transition-state theory on r2SCAN+rVV10 predicts that the reaction O-H* + HfCpCl3 → O-Hf(C5H5)Cl2* + HCl (HfCpCl3 = trichloro(cyclopentadienyl)hafnium) at a full inhibitor layer of butanethiol (bound by BuSH + OH* → C4H9S* + H2O; 3.3 per nm²) on amorphous HfO$_2$ surface bearing 6.7 OH groups per nm² (1.19 nm² supercell, gas pressure 10 Pa) (remark: not checked against measurements; from a constrained structure, not a true saddle; one patch of a glass that a learned potential made; with estimated vibrations) has a log10 of net reaction events per site per second at 150 °C, disregarding competing reactions of -0.5, a log10 of net reaction events per site per second at 250 °C, disregarding competing reactions of 0.0 and a log10 of net reaction events per site per second at 350 °C, disregarding competing reactions of -0.5.
transition-state theory on rev-vdW-DF2//r2SCAN+rVV10 gives the reaction [C6H6N]* + HfCl4 → Cl* + [C6H6N]HfCl3* at a full inhibitor layer of aniline (bound by aniline → C6H6N* + ½ H2; 3.5 per nm²), less one molecule per cell, on W(110) with a (2×1) array of threefold-coordinated O adatoms at a coverage of 0.5 ML (1.70 nm² supercell, gas pressure 10 Pa) (remark: not checked against measurements; from a constrained structure, not a true saddle; other bonds change too; the product can fall back, so it assumes a further step that takes 1 s; with estimated vibrations) a log10 of net reaction events per site per second at 150 °C, disregarding competing reactions of 1.9, a log10 of net reaction events per site per second at 250 °C, disregarding competing reactions of 0.0 and a log10 of net reaction events per site per second at 350 °C, disregarding competing reactions of -2.1.
transition-state theory on optB88-vdW//r2SCAN+rVV10 gives the reaction [C4H9O3P]H* + Ru(EtCp)2 → [C4H9O3P]Ru(EtCp)* + EtCpH (Ru(EtCp)2 = bis(ethylcyclopentadienyl)ruthenium) at a full inhibitor layer of butylphosphonic acid (bound by BuPO3H2 → PC4H10O3* + ½ H2; 5.4 per nm²), less one molecule per cell, on Cu (111), bare (1.48 nm² supercell, gas pressure 10 Pa) (remark: not checked against measurements; a higher saddle may lie on the way; no saddle was found; the products lie above the transition state; the reference layer relaxed to a lower form; with estimated vibrations) a log10 of net reaction events per site per second at 150 °C, disregarding competing reactions of -25.7, a log10 of net reaction events per site per second at 250 °C, disregarding competing reactions of -20.0 and a log10 of net reaction events per site per second at 350 °C, disregarding competing reactions of -16.1.
transition-state theory on optB88-vdW//r2SCAN+rVV10 gives the reaction [C4H7O2]* + Mo(CO)6 → [C4H7O2]Mo(CO)5* + CO at a full inhibitor layer of butanoic acid (bound by nPrCOOH → C4H7O2* + ½ H2; 5.6 per nm²) on pristine (100) surface of TiN (1.78 nm² supercell, gas pressure 10 Pa) (remark: not checked against measurements; from a constrained structure, not a true saddle; the final products' energy is unknown; with estimated vibrations) a log10 of net reaction events per site per second at 150 °C, disregarding competing reactions of -70.0, a log10 of net reaction events per site per second at 250 °C, disregarding competing reactions of -57.0 and a log10 of net reaction events per site per second at 350 °C, disregarding competing reactions of -48.2.
transition-state theory on HSE06-D3(BJ)//r2SCAN+rVV10 predicts that the reaction Mo(CO)6 → Mo(CO)5* + CO at a full inhibitor layer of (dimethylamino)dimethyl(octyl)silane (bound by SiMe2(nOct)(NMe2) + H* → SiC10H23* + C2H7N; 2.8 per nm²) on amorphous SiO$_2$ surface bearing 4.1 OH groups per nm² (1.45 nm² supercell, gas pressure 10 Pa) (remark: not checked against measurements; a higher saddle may lie on the way; an unconfirmed saddle; one patch of a glass that a learned potential made; the separated products may be too high; the slab has a lower form; with estimated vibrations) has a log10 of net reaction events per site per second at 150 °C, disregarding competing reactions of -27.9, a log10 of net reaction events per site per second at 250 °C, disregarding competing reactions of -22.6 and a log10 of net reaction events per site per second at 350 °C, disregarding competing reactions of -19.1.